compound & symmetry & case & functional & remark & result \\
\hline
4H-carborundum & P6_3mc, no. 186 & arsenic–beryllium complex (As_Si–Be_Si) & r²SCAN & - & binding energy (positive if they attract) (As_Si(+1) + Be_Si(-1) → As_Si–Be_Si(0)) 0.56 eV; binding energy (positive if they attract) (As_Si(+1) + Be_Si(-2) → As_Si–Be_Si(-1)) 0.97 eV \\
(112)-oriented ThPt2Ge2 surface & P4/nmm, no. 129 & PtGe termination above Th2Pt2Ge2 & r²SCAN & - & work function 4.06 eV \\
barium triselenide (BaSe3) & P-42_1m, no. 113 & oxygen replacing selenium, atomic position 4e: 0.19, 0.69, 0.48 & r²SCAN+rVV10 with HSE06 band edges & - & emission width at 300 K (hole capture at charge -2) 0.46 eV \\
Mn5O8 & C2/m & (100) surface, ending in Mn over 4 O & r²SCAN+U & - & moment within spheres of topmost atoms (Mn) 3.81 μB \\
(011)-oriented Ba3Sb2O6 surface & P-1, no. 2 & Sb termination above Ba & r²SCAN & - & outer atoms move out from slab middle (Sb) -0.05 Å \\
ferroelectric orthorhombic hafnium dioxide & - & lanthanum–scandium complex (La_Hf–Sc_Hf) & HSE & the host may rearrange around La_Hf–Sc_Hf(+1); the host may rearrange around La_Hf–Sc_Hf(0) & transition level above valence band (+1/0) 0.52 eV; transition level below conduction band (+1/0) 5.57 eV \\
Bi2(SeO3)3 & P21/c & interstitial Bi & r²SCAN with HSE06 band edges & further charges may be stable & transition level above valence band (+3/+1) 2.59 eV; transition level below conduction band (+3/+1) 2.19 eV; transition level above valence band (+1/-1) 2.73 eV; transition level below conduction band (+1/-1) 2.05 eV; transition level above valence band (-1/-2) 3.67 eV; transition level below conduction band (-1/-2) 1.11 eV \\
(001)-oriented NbRhP surface & Pnma, no. 62 & Nb termination above P & r²SCAN & - & work function 4.11 eV \\
(11-2)-oriented Bi4SeS5 surface & C2/m, no. 12 & Bi2S2 termination above SeS & r²SCAN+rVV10 & - & tensile surface stress averaged over directions -0.1 N/m \\
SrLu2O4 & Pnma & (001) surface, ending in O over O and Sr & r²SCAN & - & filled surface states above valence top 0.29 eV; empty surface states below conduction bottom 0.64 eV; tensile surface stress averaged over directions -0.3 N/m \\
K3ZnH5 & I4/mcm & (100) surface, ending in K over 2 H, from the bulk band edges & r²SCAN & - & ionization potential 3.86 eV \\
Ga4AsP3 & P-43m & interstitial H & DD-RSH-CAM & - & transition level above valence band (+1/-1) 1.20 eV; transition level below conduction band (+1/-1) 0.76 eV \\
MgZnSi2As4 & I-4, no. 82 & neutral vacancy on the silicon sublattice, Wyckoff position 2b (0, 0, 0.5), in the Si-rich limit & r²SCAN & ends as As on Si's site beside a vacancy of As & change of net moment 0.0 μB \\
(001)-oriented Ba2InSn surface & P2_1/m, no. 11 & Ba termination above Sn, from the bulk band edges & r²SCAN & - & electron affinity 1.70 eV \\
Mo2Se3S & P3m1, no. 156 & neutral vacancy on the selenium sublattice, under Se-rich growth conditions, 1a site at x = 0, y = 0, z = 0.62 & r²SCAN+rVV10 & - & unrelaxed formation energy 3.12 eV; change of net moment 0.0 μB \\
(101)-oriented Sr2AlMoO6 surface & I4/mmm, no. 139 & a half layer of Al termination above SrO3, from the bulk band edges & HSE & - & electron affinity 3.29 eV \\
γ-TeO2 & P212121 & Cl on O's site, site 4a at 0.17 0.25 0.22 & r²SCAN with HSE06 band edges & - & unpaired electrons (charge +1) 0.00; unpaired electrons (charge 0) 1; unpaired electrons (charge -1) 0.00 \\
lithium ditungstate (Li2W2O7) & P-1, no. 2 & sulfur replacing oxygen, on the 2i (0.08, 0.71, 0.87) site & r²SCAN with HSE06 band edges & further charges may be stable & zero phonon line (electron capture at charge +2) 2.95 eV; relaxation energy (electron capture at charge +2) 1.73 eV; mean phonon energy (electron capture at charge +2) 39 meV; classical barrier to nonradiative capture (electron capture at charge +2) 0.21 eV; emission peak if radiative (electron capture at charge +2) 1.22 eV; emission width at 300 K (electron capture at charge +2) 0.77 eV \\
(01-18)-oriented Hf3MoC4 surface & R-3m, no. 166 & Hf3MoC4 termination above Hf3MoC4 & r²SCAN & - & tensile surface stress averaged over directions 3.5 N/m \\
ZnxMg1−xGeAs2 (x = 0.875) & I-42d, no. 122 & chemically disordered alloy & r²SCAN & - & mixing energy 3.7 meV/atom; interaction parameter 0.137 eV per shared site; density 5.15 g/cm³; volume above Vegard's law 0.0 % \\
barium calcium tungsten oxide (Ba2CaWO6) & I4/m, no. 87 & hydrogen in an interstitial position, in the growth limit that most favours this defect & r²SCAN with HSE06 band edges & further charges may be stable & formation energy with Fermi level at valence band top (charge +1) -1.78 eV; formation energy with Fermi level at valence band top (charge 0) 1.95 eV; formation energy with Fermi level at valence band top (charge -1) 6.42 eV \\
zirconium fluoride (ZrF4) & P2_1/c, no. 14 & interstitial zirconium, in the growth limit that most favours this defect & r²SCAN with HSE06 band edges & further charges may be stable & formation energy with Fermi level at valence band top (charge +4) -21.93 eV; formation energy with Fermi level at valence band top (charge +3) -16.15 eV; formation energy with Fermi level at valence band top (charge +2) -10.57 eV \\
Cu3AsS4 & Pmn21 & As vacancy, in the growth that favours it most & r²SCAN with HSE06 band edges & further charges may be stable & formation energy with Fermi level at valence band top (charge +1) 1.03 eV; formation energy with Fermi level at valence band top (charge -1) 2.62 eV; formation energy with Fermi level at valence band top (charge -2) 3.82 eV; formation energy with Fermi level at valence band top (charge -3) 4.86 eV \\
Be2Si2AsP3 & C2 & O on As's site & r²SCAN with HSE06 band edges & - & zero phonon line (hole capture at charge 0) 1.34 eV; relaxation energy (hole capture at charge 0) 1.06 eV; mean phonon energy (hole capture at charge 0) 24 meV; lower bound on the Huang Rhys factor (hole capture at charge 0) 44.0; classical barrier to nonradiative capture (hole capture at charge 0) 0.02 eV \\